Calculated properties

Crystal, System, Functional, Remark, Result
fcc Cu Σ11 (332)[1-10] symmetric tilt grain boundary containing Al solute, solute coverage of one atom per 1.20 nm², r2SCAN, only its sign was checked against measurements, Rice-Wang change in the work of separation per solute atom (negative if embrittling) (solute left where the cleavage finds it) -0.04 eV; change in the work of separation per area (solute left where the cleavage finds it) -0.01 J/m²
Ru at the coincidence interface of Cu(111) with N-terminated TiN(111), "one solute atom per 0.66 nm², matched at 4:3 surface cells, rotated by 30°, TiN strained by -2.4% and -2.4%", PBEsol, "the same calculation in r2SCAN missed its lab check; an idealized interface, with no sites tried inside the TiN; the two sides sheared, so it depends on the coverage", Rice-Wang change in the work of separation per solute atom (negative if embrittling) (solute on the Cu fracture surface) 0.35 eV
S replacing Si at the (112)[1-10] STGB in C11b WSi2, solute coverage of one atom per 0.82 nm², PBEsol, not checked against measurements, Rice-Wang change in the work of separation per solute atom (negative if embrittling) (solute at its most stable site on either fracture surface) -0.99 eV
Cu at the (10-11)[1-210] symmetric tilt grain boundary of hcp Ru, solute coverage of one atom per 0.66 nm², r2SCAN, only its sign was checked against measurements, Rice-Wang change in the work of separation per solute atom (negative if embrittling) (solute at its most stable site on either fracture surface) -0.58 eV; change in the work of separation per area (solute at its most stable site on either fracture surface) -0.14 J/m²